(CH3)2NNH2 adsorbed on Ru(0001) precovered with 1.3 dmbd per nm², 1.59 nm² cell, dmbd: 2,3-dimethylbutadiene; rev-vdW-DF2; d(N_ads–Ru_surf), shortest: 2.19 Å; intra-adsorbate C–N bond length: 1.48 Å; adsorbate N–N bond length: 1.49 Å
tBuNH2 adsorbed on bare RuAl(110), not dissociated, surface concentration 1.00E14 cm-2; rev-vdW-DF2; length of the shortest adsorbate-to-surface N-Ru bond: 2.27 Å